First-principles data

amorphous-phase InGaZnO₄, Ga atom (bonded to 4 O; to 5 O without the defect; 2.51 Å from the defect) at an O vacancy (charge 0; the missing O was bonded to 3 In and 1 Ga; nearest metals In at 1.5 Å, In at 2.1 Å, Ga at 2.5 Å, In at 2.8 Å and Ga at 3.5 Å)
functional: LAK on r²SCAN geometries
remark: such values missed their lab check; a learned potential made the glass
⁷¹Ga QCC (C_Q): 9.8 MHz